Calculated properties

Crystal & Case & Method & Remark & Binding-energy shift of the C 1s photoelectron line from that of C with 3 H and one N as bonded neighbours in the gaseous HfCp(NMe2)3 precursor [eV] & Initial-state component of the C 1s chemical shift with respect to C with one N and 3 H neighbours in cyclopentadienyl tris(dimethylamino)hafnium vapour [eV] & Core-hole screening contribution to the C 1s BE shift (referenced to C with 3 H and one N as bonded neighbors in HfCp(NMe2)3 vapor) [eV] \\
\hline
(101) face of alpha-cristobalite SiO$_2$ carrying 4.9 hydroxyls per square nanometre as single silanols & C atom (in C7H12HfNO; bonded to 3 H and N; one of 2 alike) of the adsorbed product of the step O-Hf(C5H5)(NMe2)2* + H2O → O-Hf(C5H5)(NMe2)(OH)* + HNMe2 (earlier: HfCp(NMe2)3 binds at O-H and loses NMe2 as HNMe2), coverage = 0.61/nm2 & r2SCAN ΔSCF on r2SCAN+rVV10 geometries & not checked against measurements; the product may have lower forms & 0.27 & 0.69 & -0.42 \\